DFT results

When the reaction N-H* + SiCl4 → N-SiCl3* + HCl (first ligand exchange) on SiO2(101) (α-cristobalite, 4.9 NH2/nm²) (simulation cell of area 1.63 nm²) is calculated with transition-state theory on HSE06-D3(BJ)//r²SCAN+rVV10 with a ωB97M-V cluster correction (remark: r2SCAN+rVV10 missed its lab check on barriers; the surface is metastable, as it has a lower form), the log10 of the pseudo-first-order rate constant (s⁻¹) for reaction of a free site with the gas at 1 Torr and 100 °C is 2.7, the log10 of the pseudo-first-order rate constant (s⁻¹) for reaction of a free site with the gas at 1 Torr and 200 °C is 2.3, the log10 of the pseudo-first-order rate constant (s⁻¹) for reaction of a free site with the gas at 1 Torr and 300 °C is 2.0, the log10 of the pseudo-first-order rate constant (s⁻¹) for reaction of a free site with the gas at 1 Torr and 400 °C is 1.8, the lg(k/s⁻¹) for passage over the barrier from the adsorbed state at 100 °C is 9.5 and the lg(k/s⁻¹) for passage over the barrier from the adsorbed state at 200 °C is 10.2.
When the reaction SiHCl(g) + H* → SiH2Cl* (insertion in a surface bond) at a surface Si atom on Si(111) with hydrogen termination (simulation cell of area 1.15 nm²) is calculated with transition-state theory on HSE06-D3(BJ)//r²SCAN+rVV10 with a ωB97M-V cluster correction (remark: not checked against measurements), the log10 of the pseudo-first-order rate constant (s⁻¹) for reaction of a free site with the gas at 1 Torr and 400 °C is 4.4, the log10 of the pseudo-first-order rate constant (s⁻¹) for reaction of a free site with the gas at 1 Torr and 600 °C is 3.8, the log10 of the pseudo-first-order rate constant (s⁻¹) for reaction of a free site with the gas at 1 Torr and 800 °C is 3.5, the log10 of the pseudo-first-order rate constant (s⁻¹) for reaction of a free site with the gas at 1 Torr and 1000 °C is 3.3, the lg(k/s⁻¹) for passage over the barrier from the adsorbed state at 400 °C is 12.2 and the lg(k/s⁻¹) for passage over the barrier from the adsorbed state at 600 °C is 12.3.